Computed values

B2 CuPd by MEAM (force field) (remark: doubtful: the cell and its end members may not have kept one structure) → energy of mixing from Pd and Cu in the Fm-3m structure -162.0 meV/atom